Ca₂AgAu₃Ge₂S₈ (P2, monoclinic) / r²SCAN / mean electron mass: 0.33 m_e
gallium aluminum arsenide (Ga₂AlAs₃) (P31m, trigonal) / PBEsol / mean electron mass: 0.06 m_e
In₂TeS (Pmn2₁, orthorhombic) / r²SCAN (remark: doubtful: it relaxed to a cell whose proportions differ from the given one's by over 8%) / mean electron mass: 0.37 m_e
strontium tin lead sulfide (Sr₄SnPbS₆) (C2, monoclinic) / BLYP (remark: doubtful) / mean electron mass: 0.72 m_e
Sn₂GeSi₃N₈ (Cc, monoclinic) / PBEsol / mean electron mass: 0.36 m_e
Zn₂ZrTi₂SnO₁₀ (Cm, monoclinic) / HSE06 (remark: doubtful) / mean electron mass: 3.72 m_e
Mg3CdSn2O8 (Pm) / r2SCAN+D3(BJ)-ATM / mean electron mass: 0.30 m_e
SnPbSb2O4Cl2 (Amm2) / r²SCAN / mean electron mass: 0.34 m_e
tin lead cadmium sulfide (SnPb₂Cd₂S₅) (Cm, monoclinic) / PBEsol (remark: doubtful: the gap is so narrow that the bands may be inverted) / mean electron mass: 0.27 m_e
BaSrTi₂O₆ (BST 50/50) (R3m, rhombohedral) / HSE06 / mean electron mass: 0.93 m_e
BSe (boron monoselenide) (P-3m1, trigonal) / r2SCAN+D3(BJ) / mean electron mass: 0.35 m_e
LaAlTaNbO8 (P2) / r²SCAN (remark: doubtful: two programs disagree under PBEsol) / mean electron mass: 4.76 m_e